Computed values

Si(100)-(2×1) with the dangling bond of each dimer atom saturated by H, band of the Si-Si stretch of Si bonded to C, two Cl and Si (mixed with the symmetric Si-Cl stretch of Cl bonded to Si; motion of the slab's own bonds; one mode per cell) at the reacting site after the step Si-H* + Si(nPr)Cl3 → Si-Si(nPr)Cl2* + HCl, A_cell = 1.2 nm² | r2SCAN+rVV10 (remark: not checked against measurements; this method's intensities are noisy on Si and Ge, and weak ones by twofold or more; the product may have lower forms) | absolute IR intensity A per cell (E-field perpendicular to the surface): 0.5 km/mol